Simulation summary

Compound & Method & Remark & Result \\
\hline
Ag(001)/MoC(10−10) (tungsten carbide type) stack & r2SCAN+rVV10 & - & reversible work per unit area to separate the interface into two free surfaces 2.41 J/m^2; work of adhesion (capped at twice the metal surface energy) 2.41 J/m^2; angle of contact 31 deg; interfacial spacing d 2.04 Å \\
Pd(001) on NaCl(110) (rock salt structure) & r2SCAN+rVV10 & this method failed a lab check: a work of adhesion's change between two substrates & reversible work per unit area to separate the interface into two free surfaces 0.74 J/m^2; work of adhesion (capped at twice the metal surface energy) 0.74 J/m^2; angle of contact 130 deg \\